First-principles data

revTPSS run on Mg2SnSiN4 (space group C2, No. 5) (remark: doubtful) finished: reciprocal of the direction-averaged inverse hole effective mass = 4.354 m0